Relaxed structures from a DFT study of the reaction OH* + phenol → OPh* + H2O (surface group's replacement) on α-cristobalite SiO2(101) with 4.9 single silanols per nm²

They can include metastable forms, forms that only their symmetry keeps from distorting, and reference structures, such as a clean host or a free molecule. Many lattices were held, and may come from another functional. Learned potentials proposed many of the starting structures, and made any amorphous part.

A slab (6 C, 22 H, 65 O and 32 Si atoms), relaxed in r2SCAN+rVV10 with the first 40 atoms held:
125
Lattice="12.8567 0 0 -2.0524 12.6918 0 0 0 25" pbc="T T F"
H 7.08 2.814 6
H 3.353 5.987 6
H -0.375 9.16 6
H 8.755 12.333 6
H 1.73 0.184 6.474
H 10.859 3.357 6.474
H 7.132 6.53 6.474
H 3.405 9.703 6.474
O 5.86 1.102 7.332
O 2.133 4.275 7.332
O 11.262 7.448 7.332
O 7.535 10.621 7.332
Si 6.589 2.542 7.355
Si 2.862 5.715 7.355
Si -0.866 8.888 7.355
Si 8.264 12.061 7.355
Si 2.254 0.295 7.843
O 9.267 0.518 7.774
Si 11.383 3.467 7.843
O 5.539 3.691 7.774
Si 7.656 6.64 7.843
O 1.812 6.864 7.774
Si 3.929 9.813 7.843
O 10.941 10.037 7.774
O 0 2.816 7.898
O 9.129 5.989 7.898
O 5.402 9.162 7.898
O 1.675 12.335 7.898
Si 5.232 0.017 8.345
O 2.383 1.84 8.29
Si 1.505 3.19 8.345
O 11.512 5.013 8.29
Si 10.634 6.363 8.345
O 7.785 8.186 8.29
Si 6.907 9.536 8.345
O 4.058 11.358 8.29
O 7.806 2.577 8.414
O 4.078 5.75 8.414
O 0.351 8.923 8.414
O 9.481 12.096 8.414
Si 9.108 1.722 8.848
O 10.409 2.678 8.865
Si 5.378 4.892 8.854
O 6.681 5.848 8.866
Si 1.65 8.065 8.857
O 2.954 9.021 8.867
Si 10.778 11.238 8.851
O -0.772 12.19 8.867
O 5.264 0.639 9.831
O 1.541 3.832 9.822
O 10.666 6.997 9.827
O 6.894 10.17 9.832
O 8.931 1.148 10.346
O 10.549 10.672 10.347
O 5.19 4.309 10.35
O 1.45 7.504 10.36
O 0.121 2.112 11.206
O 9.202 5.323 11.224
Si 4.601 0.379 11.274
Si 0.877 3.546 11.258
Si 9.996 6.736 11.267
O 5.495 8.487 11.286
Si 6.259 9.915 11.293
O 1.761 11.655 11.262
O 3.564 1.58 11.589
O -0.163 4.731 11.606
O 8.983 7.943 11.608
O 5.224 11.1 11.673
Si 9.429 1.357 11.873
Si 5.674 4.504 11.885
Si 1.927 7.675 11.901
Si 11.065 10.837 11.872
O -0.322 10.196 12.03
O 10.898 0.736 12.109
O 7.147 3.89 12.12
O 3.402 7.057 12.11
O 9.546 2.92 12.262
O 5.781 6.062 12.283
O 2.035 9.229 12.337
O -1.641 12.396 12.29
O 5.76 0.405 12.401
Si 12.446 1.093 12.357
O 2.033 3.555 12.39
Si 8.69 4.284 12.366
O 11.154 6.727 12.398
Si 4.941 7.439 12.401
O 7.449 9.948 12.385
Si 1.202 10.609 12.377
Si 3.366 2.703 12.738
O 8.384 0.567 12.809
O 4.627 3.704 12.828
Si -0.383 5.858 12.752
O 0.886 6.856 12.834
Si 8.753 9.068 12.755
O 10.033 10.055 12.841
Si 5.057 12.28 12.773
O -0.189 1.809 13.81
O 8.892 4.984 13.828
O 5.088 8.082 13.884
O 1.409 11.244 13.859
H 1.215 12.18 13.996
O 3.078 1.879 14.115
H 0.711 1.743 14.161
H 9.785 4.918 14.197
O -0.709 5.123 14.17
H 5.987 8.246 14.199
O 8.403 8.346 14.17
H -0.415 4.207 14.257
H 8.715 7.442 14.294
O 4.938 11.698 14.293
H 4.24 11.053 14.454
H 3.456 2.181 14.958
H 6.856 4.084 15.321
H 7.334 0.629 15.391
O 7.408 1.597 15.447
C 6.079 3.5 15.805
C 6.259 2.12 15.929
H 4.779 5.16 16.157
C 4.918 4.09 16.279
C 5.273 1.342 16.542
H 5.416 0.269 16.64
C 3.926 3.324 16.892
C 4.118 1.95 17.029
H 3.02 3.792 17.262
H 3.358 1.341 17.51

A slab (6 C, 22 H, 65 O and 32 Si atoms), relaxed in r2SCAN+rVV10 with the first 40 atoms held:
125
Lattice="12.8567 0 0 -2.0524 12.6918 0 0 0 25" pbc="T T F"
H 7.08 2.814 6
H 3.353 5.987 6
H -0.375 9.16 6
H 8.755 12.333 6
H 1.73 0.184 6.474
H 10.859 3.357 6.474
H 7.132 6.53 6.474
H 3.405 9.703 6.474
O 5.86 1.102 7.332
O 2.133 4.275 7.332
O 11.262 7.448 7.332
O 7.535 10.621 7.332
Si 6.589 2.542 7.355
Si 2.862 5.715 7.355
Si -0.866 8.888 7.355
Si 8.264 12.061 7.355
Si 2.254 0.295 7.843
O 9.267 0.518 7.774
Si 11.383 3.467 7.843
O 5.539 3.691 7.774
Si 7.656 6.64 7.843
O 1.812 6.864 7.774
Si 3.929 9.813 7.843
O 10.941 10.037 7.774
O 0 2.816 7.898
O 9.129 5.989 7.898
O 5.402 9.162 7.898
O 1.675 12.335 7.898
Si 5.232 0.017 8.345
O 2.383 1.84 8.29
Si 1.505 3.19 8.345
O 11.512 5.013 8.29
Si 10.634 6.363 8.345
O 7.785 8.186 8.29
Si 6.907 9.536 8.345
O 4.058 11.358 8.29
O 7.806 2.577 8.414
O 4.078 5.75 8.414
O 0.351 8.923 8.414
O 9.481 12.096 8.414
Si 5.38 4.893 8.845
Si 9.105 1.716 8.855
O 10.408 2.675 8.865
O 6.68 5.851 8.868
Si 1.651 8.067 8.855
O 2.955 9.018 8.867
Si 10.775 11.238 8.85
O -0.773 12.187 8.868
O 5.27 0.61 9.846
O 1.541 3.818 9.83
O 10.681 7.013 9.818
O 6.903 10.212 9.813
O 8.91 1.132 10.345
O 5.191 4.305 10.338
O 10.523 10.667 10.341
O 1.46 7.508 10.364
O 0.146 2.074 11.219
O 9.279 5.27 11.18
O 5.423 8.598 11.219
Si 4.623 0.355 11.301
Si 0.892 3.512 11.27
Si 10.019 6.711 11.251
Si 6.242 10.02 11.27
O 1.718 11.663 11.28
O 3.629 1.604 11.606
O -0.153 4.695 11.625
O 8.963 7.878 11.602
O 5.304 11.235 11.713
Si 9.404 1.285 11.879
Si 5.694 4.536 11.857
Si 1.923 7.685 11.906
Si 11.046 10.8 11.865
O -0.344 10.148 11.991
O 10.898 0.697 12.065
O 7.17 3.941 12.098
O 3.415 7.097 12.131
O 5.812 6.12 12.185
O 9.519 2.86 12.274
Si 8.73 4.261 12.331
Si 4.964 7.482 12.293
O -1.656 12.35 12.315
Si 12.435 1.055 12.354
O 2.046 3.528 12.403
O 11.178 6.728 12.379
O 2.013 9.232 12.362
O 7.433 9.907 12.367
Si 1.159 10.606 12.38
O 5.722 0.326 12.471
Si -0.373 5.844 12.746
Si 8.728 9.023 12.725
Si 3.411 2.727 12.751
O 4.646 3.773 12.825
O 0.908 6.829 12.833
O 10.02 9.992 12.827
O 8.414 0.5 12.86
Si 5.007 12.262 13.042
O -0.236 1.774 13.812
O 8.961 4.985 13.782
O 5.251 8.141 13.787
H 4.869 9.698 13.792
O 4.616 10.662 13.927
O 1.271 11.235 13.873
H 1.128 12.183 13.979
H 9.871 4.952 14.115
H 6.182 8.091 14.07
O 8.329 8.293 14.136
H 0.645 1.704 14.202
O 3.131 1.991 14.176
O -0.742 5.135 14.169
H 7.862 2.456 14.331
H -0.417 4.235 14.298
H 8.717 7.423 14.292
O 6.83 0.036 14.709
H 3.828 1.984 14.854
H 4.427 10.87 14.855
C 7.022 2.419 15.011
C 6.412 1.191 15.262
H 7.05 4.513 15.428
C 6.562 3.568 15.645
C 5.356 1.129 16.182
H 4.901 0.164 16.389
C 5.509 3.511 16.552
C 4.916 2.282 16.827
H 5.16 4.41 17.048
H 4.103 2.216 17.544

A slab (6 C, 22 H, 65 O and 32 Si atoms), relaxed in r2SCAN+rVV10 with the first 40 atoms held:
125
Lattice="12.8567 0 0 -2.0524 12.6918 0 0 0 25" pbc="T T F"
H 7.08 2.814 6
H 3.353 5.987 6
H -0.375 9.16 6
H 8.755 12.333 6
H 1.73 0.184 6.474
H 10.859 3.357 6.474
H 7.132 6.53 6.474
H 3.405 9.703 6.474
O 5.86 1.102 7.332
O 2.133 4.275 7.332
O 11.262 7.448 7.332
O 7.535 10.621 7.332
Si 6.589 2.542 7.355
Si 2.862 5.715 7.355
Si -0.866 8.888 7.355
Si 8.264 12.061 7.355
Si 2.254 0.295 7.843
O 9.267 0.518 7.774
Si 11.383 3.467 7.843
O 5.539 3.691 7.774
Si 7.656 6.64 7.843
O 1.812 6.864 7.774
Si 3.929 9.813 7.843
O 10.941 10.037 7.774
O 0 2.816 7.898
O 9.129 5.989 7.898
O 5.402 9.162 7.898
O 1.675 12.335 7.898
Si 5.232 0.017 8.345
O 2.383 1.84 8.29
Si 1.505 3.19 8.345
O 11.512 5.013 8.29
Si 10.634 6.363 8.345
O 7.785 8.186 8.29
Si 6.907 9.536 8.345
O 4.058 11.358 8.29
O 7.806 2.577 8.414
O 4.078 5.75 8.414
O 0.351 8.923 8.414
O 9.481 12.096 8.414
Si 9.108 1.722 8.844
Si 10.777 11.238 8.85
O 10.41 2.677 8.866
Si 5.38 4.891 8.854
O 6.68 5.85 8.866
Si 1.65 8.063 8.855
O 2.952 9.022 8.867
O -0.771 12.188 8.869
O 5.247 0.653 9.822
O 1.555 3.821 9.831
O 10.679 7.013 9.817
O 6.876 10.18 9.835
O 8.93 1.135 10.337
O 1.461 7.473 10.347
O 10.532 10.673 10.342
O 5.212 4.298 10.35
O 0.18 2.092 11.233
O 9.23 5.326 11.201
Si 4.631 0.418 11.288
Si 0.915 3.535 11.281
Si 10.02 6.739 11.257
O 5.522 8.511 11.326
Si 6.298 9.931 11.324
O 1.813 11.686 11.336
O 3.598 1.611 11.629
O -0.137 4.709 11.631
O 8.999 7.934 11.61
Si 9.478 1.359 11.843
O 5.286 11.108 11.786
Si 5.725 4.506 11.874
Si 1.958 7.646 11.882
O -0.283 10.172 11.929
Si 11.098 10.814 11.852
O 10.938 0.71 12.047
O 7.196 3.881 12.111
O 3.436 7.028 12.078
O 9.613 2.924 12.21
O 5.84 6.07 12.243
Si 8.743 4.278 12.343
O 2.077 9.209 12.275
O -1.602 12.366 12.294
O 5.84 0.494 12.351
Si 12.479 1.061 12.357
O 2.066 3.559 12.422
O 11.183 6.732 12.379
Si 4.967 7.421 12.392
O 7.516 9.96 12.383
Si 1.222 10.572 12.355
O 8.44 0.617 12.827
Si 3.413 2.736 12.783
O 4.687 3.729 12.848
Si -0.363 5.861 12.752
O 0.919 6.84 12.822
Si 8.8 9.057 12.762
O 10.101 10.018 12.844
Si 5.093 12.347 12.803
O -0.216 1.752 13.825
O 8.959 4.95 13.812
O 5.075 8.008 13.905
O 1.337 11.078 13.894
H 1.207 12.002 14.128
O 3.147 2.003 14.212
H 9.867 4.917 14.152
O -0.74 5.166 14.177
H 5.954 8.215 14.247
O 8.437 8.349 14.178
H 0.64 1.644 14.256
H 8.763 7.455 14.329
O 4.817 11.818 14.321
H -0.328 4.318 14.376
H 6.938 1.807 14.534
H 3.858 1.985 14.872
H 3.48 8.593 14.949
H 2.243 9.493 14.952
C 6.342 1.29 15.28
C 4.198 12.589 15.278
O 2.682 8.797 15.456
H 3.411 10.846 16.247
C 5.662 2.021 16.251
H 5.746 3.104 16.253
C 3.462 11.93 16.26
C 4.896 1.373 17.217
C 2.784 12.673 17.218
H 4.368 1.946 17.971
H 2.203 12.154 17.974

A slab (6 C, 22 H, 65 O and 32 Si atoms), relaxed in r2SCAN+rVV10 with the first 40 atoms held:
125
Lattice="12.8567 0 0 -2.0524 12.6918 0 0 0 25" pbc="T T F"
H 7.08 2.814 6
H 3.353 5.987 6
H -0.375 9.16 6
H 8.755 12.333 6
H 1.73 0.184 6.474
H 10.859 3.357 6.474
H 7.132 6.53 6.474
H 3.405 9.703 6.474
O 5.86 1.102 7.332
O 2.133 4.275 7.332
O 11.262 7.448 7.332
O 7.535 10.621 7.332
Si 6.589 2.542 7.355
Si 2.862 5.715 7.355
Si -0.866 8.888 7.355
Si 8.264 12.061 7.355
Si 2.254 0.295 7.843
O 9.267 0.518 7.774
Si 11.383 3.467 7.843
O 5.539 3.691 7.774
Si 7.656 6.64 7.843
O 1.812 6.864 7.774
Si 3.929 9.813 7.843
O 10.941 10.037 7.774
O 0 2.816 7.898
O 9.129 5.989 7.898
O 5.402 9.162 7.898
O 1.675 12.335 7.898
Si 5.232 0.017 8.345
O 2.383 1.84 8.29
Si 1.505 3.19 8.345
O 11.512 5.013 8.29
Si 10.634 6.363 8.345
O 7.785 8.186 8.29
Si 6.907 9.536 8.345
O 4.058 11.358 8.29
O 7.806 2.577 8.414
O 4.078 5.75 8.414
O 0.351 8.923 8.414
O 9.481 12.096 8.414
Si 5.375 4.892 8.848
Si 9.106 1.722 8.852
O 10.41 2.674 8.866
O 6.682 5.843 8.867
Si 1.653 8.067 8.855
O 2.955 9.023 8.865
Si 10.776 11.238 8.852
O -0.772 12.187 8.868
O 5.273 0.646 9.826
O 1.539 3.804 9.839
O 10.69 6.979 9.833
O 6.916 10.178 9.829
O 5.14 4.313 10.336
O 10.528 10.675 10.346
O 8.914 1.168 10.358
O 1.476 7.506 10.358
O 0.128 2.093 11.247
O 9.252 5.286 11.236
O 5.552 8.438 11.235
O 1.767 11.655 11.236
Si 4.615 0.372 11.266
Si 0.895 3.523 11.29
Si 10.05 6.697 11.283
Si 6.3 9.873 11.286
O 3.598 1.575 11.609
O 9.02 7.897 11.612
O -0.127 4.718 11.651
O 5.248 11.034 11.695
Si 9.415 1.348 11.888
Si 5.678 4.476 11.852
Si 1.967 7.694 11.893
Si 11.065 10.818 11.866
O 7.146 3.819 11.979
O -0.316 10.181 11.97
O 10.882 0.713 12.091
O 3.444 7.078 12.106
O 9.517 2.896 12.346
Si 8.656 4.267 12.343
O 5.814 6.027 12.277
O 2.073 9.253 12.314
Si 1.197 10.607 12.343
O -1.655 12.371 12.314
O 5.788 0.374 12.379
Si 12.426 1.069 12.378
O 2.046 3.502 12.429
O 11.201 6.691 12.413
Si 4.994 7.417 12.373
O 7.482 9.898 12.386
O 8.377 0.537 12.826
Si 3.396 2.685 12.775
O 4.662 3.69 12.834
Si -0.312 5.861 12.794
O 0.928 6.895 12.83
Si 8.787 9.015 12.758
O 10.059 10.014 12.846
Si 5.064 12.23 12.764
O 12.566 1.763 13.847
O 8.771 5.073 13.75
O 5.19 8.104 13.837
O 1.351 11.246 13.829
H 0.96 12.111 13.993
H 0.6 1.838 14.213
O 3.149 1.952 14.203
H 8.745 7.361 14.244
H 6.103 8.166 14.154
O 8.438 8.276 14.166
H 12.105 4.282 14.294
O -0.43 5.189 14.261
O 4.868 11.661 14.287
H 4.525 10.763 14.375
H 8.521 4.623 14.575
H 3.951 1.668 14.692
H 5.933 0.325 15.162
O 5.488 1.157 15.425
H 8.115 0.794 15.689
C 6.408 2.101 15.788
C 7.763 1.797 15.908
H 4.887 3.61 15.937
C 5.943 3.388 16.05
C 8.649 2.785 16.319
H 9.702 2.543 16.421
C 6.839 4.367 16.46
C 8.195 4.072 16.607
H 6.474 5.367 16.67
H 8.888 4.832 16.952

A slab (6 C, 22 H, 65 O and 32 Si atoms), relaxed in r2SCAN+rVV10 with the first 40 atoms held:
125
Lattice="12.8567 0 0 -2.0524 12.6918 0 0 0 25" pbc="T T F"
H 7.08 2.814 6
H 3.353 5.987 6
H -0.375 9.16 6
H 8.755 12.333 6
H 1.73 0.184 6.474
H 10.859 3.357 6.474
H 7.132 6.53 6.474
H 3.405 9.703 6.474
O 5.86 1.102 7.332
O 2.133 4.275 7.332
O 11.262 7.448 7.332
O 7.535 10.621 7.332
Si 6.589 2.542 7.355
Si 2.862 5.715 7.355
Si -0.866 8.888 7.355
Si 8.264 12.061 7.355
Si 2.254 0.295 7.843
O 9.267 0.518 7.774
Si 11.383 3.467 7.843
O 5.539 3.691 7.774
Si 7.656 6.64 7.843
O 1.812 6.864 7.774
Si 3.929 9.813 7.843
O 10.941 10.037 7.774
O 0 2.816 7.898
O 9.129 5.989 7.898
O 5.402 9.162 7.898
O 1.675 12.335 7.898
Si 5.232 0.017 8.345
O 2.383 1.84 8.29
Si 1.505 3.19 8.345
O 11.512 5.013 8.29
Si 10.634 6.363 8.345
O 7.785 8.186 8.29
Si 6.907 9.536 8.345
O 4.058 11.358 8.29
O 7.806 2.577 8.414
O 4.078 5.75 8.414
O 0.351 8.923 8.414
O 9.481 12.096 8.414
Si 9.107 1.722 8.852
O 10.411 2.675 8.865
Si 5.378 4.893 8.852
O 6.682 5.847 8.865
Si 1.65 8.066 8.857
O 2.954 9.021 8.866
Si 10.775 11.238 8.851
O -0.772 12.187 8.868
O 5.264 0.635 9.831
O 1.543 3.801 9.84
O 10.68 7.005 9.821
O 6.915 10.177 9.827
O 10.519 10.672 10.341
O 8.923 1.164 10.358
O 5.176 4.325 10.351
O 1.456 7.508 10.361
O 0.119 2.088 11.239
O 9.235 5.289 11.177
O 5.496 8.472 11.231
Si 4.603 0.38 11.275
Si 0.888 3.516 11.284
Si 10.01 6.712 11.253
Si 6.274 9.893 11.277
O 1.753 11.661 11.268
O 3.591 1.594 11.6
O -0.14 4.712 11.63
O 8.972 7.899 11.594
O 5.241 11.077 11.664
Si 9.414 1.357 11.891
Si 5.676 4.515 11.881
Si 1.928 7.685 11.903
Si 11.045 10.81 11.864
O -0.336 10.174 11.975
O 10.88 0.724 12.119
O 7.154 3.9 12.075
O 3.408 7.078 12.119
O 9.532 2.914 12.312
Si 8.691 4.293 12.344
O 5.786 6.073 12.292
O 2.03 9.241 12.339
O -1.667 12.362 12.314
O 5.774 0.396 12.389
Si 12.43 1.067 12.381
O 2.028 3.507 12.436
O 11.166 6.716 12.382
Si 4.951 7.453 12.377
O 7.448 9.903 12.387
Si 1.172 10.607 12.364
Si 8.751 9.014 12.749
O 8.364 0.562 12.827
Si 3.389 2.697 12.774
O 4.642 3.717 12.833
Si -0.374 5.855 12.758
O 0.893 6.859 12.832
O 10.03 10.005 12.834
Si 5.054 12.249 12.762
O -0.225 1.766 13.843
O 8.874 5.073 13.765
O 5.137 8.162 13.833
O 1.31 11.238 13.854
H 0.98 12.131 14.004
H 0.658 1.698 14.229
O 3.146 1.951 14.195
O -0.707 5.149 14.187
H 8.665 7.342 14.224
H 6.043 8.194 14.173
O 8.407 8.272 14.156
H -0.362 4.259 14.322
H 9.686 4.886 14.255
H 4.592 10.702 14.319
O 4.854 11.629 14.261
H 3.947 1.662 14.692
H 5.83 0.254 15.185
O 5.406 1.092 15.454
H 8.002 0.603 15.815
C 6.364 1.996 15.851
C 7.695 1.624 16.016
H 4.914 3.575 15.962
C 5.955 3.302 16.103
C 8.618 2.571 16.447
C 6.888 4.235 16.536
H 9.654 2.276 16.581
C 8.22 3.876 16.715
H 6.567 5.253 16.735
H 8.941 4.608 17.062

A slab (6 C, 22 H, 65 O and 32 Si atoms), relaxed in r2SCAN+rVV10 with the first 40 atoms held:
125
Lattice="12.8567 0 0 -2.0524 12.6918 0 0 0 25" pbc="T T F"
H 7.08 2.814 6
H 3.353 5.987 6
H -0.375 9.16 6
H 8.755 12.333 6
H 1.73 0.184 6.474
H 10.859 3.357 6.474
H 7.132 6.53 6.474
H 3.405 9.703 6.474
O 5.86 1.102 7.332
O 2.133 4.275 7.332
O 11.262 7.448 7.332
O 7.535 10.621 7.332
Si 6.589 2.542 7.355
Si 2.862 5.715 7.355
Si -0.866 8.888 7.355
Si 8.264 12.061 7.355
Si 2.254 0.295 7.843
O 9.267 0.518 7.774
Si 11.383 3.467 7.843
O 5.539 3.691 7.774
Si 7.656 6.64 7.843
O 1.812 6.864 7.774
Si 3.929 9.813 7.843
O 10.941 10.037 7.774
O 0 2.816 7.898
O 9.129 5.989 7.898
O 5.402 9.162 7.898
O 1.675 12.335 7.898
Si 5.232 0.017 8.345
O 2.383 1.84 8.29
Si 1.505 3.19 8.345
O 11.512 5.013 8.29
Si 10.634 6.363 8.345
O 7.785 8.186 8.29
Si 6.907 9.536 8.345
O 4.058 11.358 8.29
O 7.806 2.577 8.414
O 4.078 5.75 8.414
O 0.351 8.923 8.414
O 9.481 12.096 8.414
Si 5.381 4.894 8.847
Si 10.781 11.238 8.847
Si 9.103 1.717 8.852
O 10.406 2.673 8.864
O 6.681 5.85 8.864
Si 1.652 8.065 8.851
O 2.952 9.024 8.864
O -0.774 12.195 8.865
O 5.243 0.669 9.822
O 1.525 3.811 9.835
O 10.63 7.002 9.83
O 6.937 10.202 9.809
O 8.888 1.124 10.337
O 5.198 4.316 10.342
O 1.477 7.482 10.349
O 10.601 10.633 10.333
O 5.464 8.544 11.202
Si 6.257 9.956 11.242
Si 4.581 0.466 11.274
O 0.002 2.238 11.296
Si 0.859 3.609 11.289
O 9.244 5.358 11.326
Si 9.997 6.79 11.3
O 1.727 11.747 11.268
O 3.587 1.689 11.614
O -0.108 4.865 11.603
O 8.973 7.995 11.64
O 5.23 11.159 11.57
Si 9.397 1.326 11.862
Si 5.708 4.558 11.86
Si 1.971 7.721 11.874
Si 11.078 10.889 11.857
O 10.861 0.682 12.06
O 7.16 3.907 12.103
O 3.439 7.108 12.134
O -0.315 10.259 12.133
O 9.536 2.892 12.223
O 5.843 6.13 12.202
O 2.094 9.301 12.199
O -1.635 12.463 12.168
Si 4.991 7.491 12.346
O 5.752 0.464 12.392
Si 12.39 1.112 12.368
O 2.017 3.6 12.421
Si 8.705 4.267 12.405
O 11.189 6.845 12.395
O 7.411 9.969 12.369
Si 1.229 10.651 12.35
Si 5.013 12.271 12.729
O 8.347 0.558 12.833
Si 3.383 2.812 12.771
O 4.637 3.832 12.829
Si -0.352 5.978 12.755
Si 8.752 9.147 12.763
O 10.015 10.156 12.827
O 0.919 6.978 12.853
O 5.236 8.171 13.81
O -0.246 1.696 13.863
O 8.852 4.835 13.914
O 1.422 11.263 13.861
H 2.338 11.421 14.14
O 4.645 11.532 14.138
O 3.195 2.117 14.226
H 9.744 5.041 14.222
O -0.691 5.265 14.179
H 6.137 8.096 14.159
O 8.45 8.465 14.2
H 4.998 10.643 14.272
H 0.322 1.137 14.429
H -0.267 4.421 14.373
H 3.942 2.15 14.827
H 0.02 12.078 14.775
H 8.986 8.727 14.965
O -0.813 12.385 15.187
H 0.007 9.849 15.355
C -1.509 11.335 15.706
C -0.983 10.043 15.753
H 9.675 12.603 16.145
C 10.071 11.594 16.204
H 11.533 8.014 16.344
C 11.122 9.018 16.313
C 9.852 9.27 16.831
C 9.333 10.564 16.768
H 8.343 10.771 17.159
H 9.28 8.47 17.29

A slab (6 C, 22 H, 65 O and 32 Si atoms), relaxed in r2SCAN+rVV10 with the first 40 atoms held:
125
Lattice="12.8567 0 0 -2.0524 12.6918 0 0 0 25" pbc="T T F"
H 7.08 2.814 6
H 3.353 5.987 6
H -0.375 9.16 6
H 8.755 12.333 6
H 1.73 0.184 6.474
H 10.859 3.357 6.474
H 7.132 6.53 6.474
H 3.405 9.703 6.474
O 5.86 1.102 7.332
O 2.133 4.275 7.332
O 11.262 7.448 7.332
O 7.535 10.621 7.332
Si 6.589 2.542 7.355
Si 2.862 5.715 7.355
Si -0.866 8.888 7.355
Si 8.264 12.061 7.355
Si 2.254 0.294 7.843
O 9.266 0.518 7.774
Si 11.383 3.467 7.843
O 5.539 3.691 7.774
Si 7.656 6.64 7.843
O 1.812 6.864 7.774
Si 3.929 9.813 7.843
O 10.942 10.037 7.774
O 0 2.816 7.898
O 9.129 5.989 7.898
O 5.402 9.162 7.898
O 1.675 12.335 7.898
Si 5.232 0.017 8.345
O 2.383 1.84 8.29
Si 1.505 3.19 8.345
O 11.512 5.013 8.29
Si 10.634 6.363 8.345
O 7.785 8.186 8.29
Si 6.907 9.536 8.345
O 4.058 11.358 8.29
O 7.806 2.577 8.414
O 4.078 5.75 8.414
O 0.351 8.923 8.414
O 9.48 12.096 8.414
Si 5.374 4.892 8.849
Si 9.107 1.722 8.854
O 10.411 2.675 8.867
O 6.682 5.843 8.867
Si 1.652 8.065 8.851
O 2.954 9.024 8.867
Si 10.777 11.238 8.851
O -0.772 12.188 8.869
O 5.244 0.642 9.833
O 1.537 3.832 9.824
O 10.689 6.979 9.834
O 6.931 10.181 9.826
O 5.14 4.319 10.34
O 1.471 7.484 10.346
O 10.547 10.659 10.342
O 8.928 1.17 10.364
O 0.172 2.102 11.238
O 5.549 8.448 11.221
Si 4.629 0.401 11.303
Si 0.904 3.549 11.277
O 9.263 5.293 11.259
Si 10.056 6.705 11.289
Si 6.306 9.878 11.278
O 1.796 11.674 11.317
O -0.147 4.72 11.639
O 9.026 7.905 11.616
O 3.619 1.599 11.672
O 5.257 11.043 11.676
Si 9.441 1.351 11.891
Si 5.687 4.489 11.853
Si 1.973 7.669 11.875
Si 11.077 10.818 11.863
O 7.152 3.824 11.972
O -0.307 10.167 11.999
O 10.919 0.744 12.092
O 3.453 7.059 12.084
O 5.84 6.045 12.266
O 2.08 9.23 12.286
O -1.637 12.371 12.286
O 5.841 0.417 12.374
Si 12.47 1.08 12.371
O 9.518 2.897 12.355
O 2.071 3.586 12.391
Si 8.658 4.267 12.355
O 11.211 6.712 12.419
Si 4.998 7.421 12.355
O 7.48 9.897 12.389
Si 1.21 10.589 12.361
O 8.426 0.512 12.831
Si 3.387 2.744 12.801
Si -0.314 5.858 12.79
O 0.939 6.881 12.827
Si 8.792 9.025 12.76
O 10.062 10.027 12.847
Si 5.09 12.234 12.755
O 4.673 3.727 12.852
O -0.205 1.766 13.839
O 8.756 5.06 13.771
O 5.178 8.12 13.819
O 1.355 11.282 13.827
H 0.698 1.793 14.188
H 6.085 8.148 14.156
O 8.454 8.293 14.175
O 3.049 2.11 14.25
H -0.643 4.241 14.283
O -0.445 5.183 14.254
H 8.765 7.381 14.26
H 4.671 10.682 14.315
O 4.859 11.627 14.259
H 8.489 4.595 14.582
H 0.989 10.821 14.586
H 3.765 1.612 14.69
H 5.811 0.246 15.139
O 5.356 1.06 15.432
H 7.999 0.746 15.619
C 6.267 2.012 15.794
C 7.632 1.736 15.869
H 4.723 3.485 16.023
C 5.786 3.284 16.104
H 9.572 2.511 16.338
C 8.511 2.734 16.275
C 6.673 4.269 16.513
C 8.04 4.002 16.609
H 6.294 5.255 16.762
H 8.727 4.768 16.956
